Within PBEsol, monoclinic (P21/c) ZrO2 with Sn on 3.12% of the cation sites and uncompensated vacancies on 1.56% of the O sites (stress-free, one quasi-random Zr31SnO63 cell) (remark: not checked against measurements) is found to have a smallest pseudocubic lattice constant of 5.115 Å, a second-longest pseudocubic lattice parameter of 5.223 Å and a longest pseudocubic axis of 5.290 Å.